First-principles data

Formula & Space group & System & Method & Remark & Result & measured \\
\hline
Ti$_{4}$CoCu$_{3}$ & I4mm & -1.6% (001) biaxial strain & DFT-HSE06 & - & electronic DOS in a window of about ±0.2 eV centered on the Fermi energy 0.493 states/eV per atom; strain-induced change in total energy 2.807 meV/atom; half-trace of the in-plane stress tensor (compression negative) -2.099 GPa & - \\
FeTe (iron telluride) & P6$_{3}$/mmc & - & DFT (LDA) & - & electronic DOS in a window of about ±0.2 eV centered on the Fermi energy 1.203 states/eV per atom; mean magnitude of the group velocity on the Fermi surface 2.659 10⁵ m/s; spin polarization near E$_{F}$ -46.34 %; maximum local spin moment 2.171 Bohr magnetons & FeTe (P4/nmm): ordered moment 2.3 μB (for Fe, approximate) \\
Fe$_{4}$CoPd$_{2}$Ni & I4/mmm & - & DFT-HSE06 & - & net magnetic moment μ 1.97 μB/atom & - \\
Pd2TeSeS2 & P1 & P1 order with 44% unlike pairs & AM05 & - & calculated band gap 0.00 eV & - \\
TiWAl$_{6}$ & C2/m & uniaxial strain ∥ [100]: +0.5% & DFT-r2SCAN & - & cell volume per atom 15.2 A^3/atom & - \\
Ti$_{2}$HfVN$_{4}$ & R3m & - & PET-OMat-S (machine-learned potential) & - & cell volume per atom 10.0 A^3/atom & - \\
Ga$_{7}$P$_{4}$As$_{3}$ & R3m & at the lattice parameters of In$_{7}$P$_{4}$As$_{3}$ & PBE0-1/3 & - & calculated smallest direct gap 0.960 eV & - \\
Cs$_{2}$GeClBr$_{3}$ & Immm & -1% (001) biaxial strain & DFT-HSE06 & - & lattice constant a 5.282 Å; unit-cell parameter b 5.494 Å; unit cell dimension c 18.22 Å; volumetric mass density 3.854 g cm⁻³; mean nearest-neighbour distance 3.012 Å; shortest Cl nearest-neighbour distance 2.641 Å & - \\
FeN3O3Br & P63mc & - & HSE06+D3 & doubtful & harmonic mean of the directional hole effective masses 4.765 m_0 & - \\
Ni$_{7}$Sb & P$\bar{6}$m2 & - & AM05 & - & electronic DOS in a window of about ±0.2 eV centered on the Fermi energy 1.578 states/eV per atom; spin polarization near E$_{F}$ -53.03 %; maximum local spin moment 0.578 Bohr magnetons & - \\
Hf$_{3}$CdC$_{2}$ & P6$_{3}$/mmc & (11$\bar{2}$0) in-plane biaxial strain of +2.4%, no out-of-plane cell relaxation & DFT-r2SCAN & - & electronic DOS in a window of about ±0.4 eV centered on the Fermi energy 0.342 states/eV per atom; half-trace of the in-plane stress tensor (compression negative) 7.505 GPa & - \\
Mn$_{2}$CoS$_{2}$O$_{4}$ & Cm & uniaxial strain ∥ [010]: +1.6% & HISS & - & maximum local spin moment 3.001 Bohr magnetons & - \\
AlB4N5 & I-4 & - & DFT-PBEsol & - & B$_{0}$ 333 GPa & - \\
Ag$_{2}$Mo$_{2}$O$_{7}$ (silver dimolybdate) & P$\bar{1}$ & - & DFT-r2SCAN & - & B$_{0}$ 65 GPa & - \\
Hf$_{6}$MoCo$_{5}$ & Immm & - & SevenNet-0 (machine-learned potential) & - & cell volume per atom 16.2 A^3/atom & - \\
Sc$_{2}$GeO$_{5}$ & C2/c & uniaxial strain ∥ [010]: -2% & DFT-PBEsol & - & min. optical phonon freq. at Γ (imag. as negative) 89.53 cm^-1; mean high-frequency relative permittivity 3.994; n$_{∞}$ (orientational average) 1.999 & - \\